ordered Ge$_{0.75}$Si$_{0.25}$O$_{2}$ [No. 152] by DFT-r2SCAN => ρ 3.88 g/cm³, energy above the convex hull of competing phases 51 meV atom⁻¹, atomization energy per atom 5.32 eV per atom
Cs$_{2}$NdS$_{4}$Sc [No. 13] by r2SCAN+rVV10 => ρ 4.29 g/cm³, energy above the convex hull of competing phases 24 meV atom⁻¹
Pd$_{5}$ScSi [No. 123] by DFT-r2SCAN => ρ 9.29 g/cm³, energy above the convex hull of competing phases -43 meV atom⁻¹, atomization energy per atom 5.01 eV per atom, electronic DOS g(E$_{F}$) 0.16 per eV per atom
CoNi$_{2}$Zn [No. 123] by DFT-r2SCAN => ρ 9.02 g/cm³, energy above the convex hull of competing phases 42 meV atom⁻¹, atomization energy per atom 3.97 eV per atom, electronic DOS g(E$_{F}$) 0.52 per eV per atom
GeSiTa [No. 153] by DFT-r2SCAN => ρ 10.25 g/cm³, energy above the convex hull of competing phases 84 meV atom⁻¹, atomization energy per atom 5.80 eV per atom, electronic DOS g(E$_{F}$) 0.40 per eV per atom
Ag$_{3}$Cu$_{10}$Ni$_{14}$ [No. 164] by DFT-r2SCAN => ρ 9.38 g/cm³, energy above the convex hull of competing phases 115 meV atom⁻¹, atomization energy per atom 4.06 eV per atom, electronic DOS g(E$_{F}$) 0.72 per eV per atom
MgP$_{2}$Si [No. 115] by DFT-r2SCAN => ρ 2.29 g/cm³, atomization energy per atom 3.72 eV per atom; vs measured: MgP2Si (chalcopyrite, I-42d): density 2.3 g/cm³ (298 K, X-ray)
H$_{13}$Li$_{13}$Pd$_{10}$ [No. 47] by DFT-r2SCAN => ρ 5.21 g/cm³, energy above the convex hull of competing phases 40 meV atom⁻¹, atomization energy per atom 2.95 eV per atom, electronic DOS g(E$_{F}$) 0.12 per eV per atom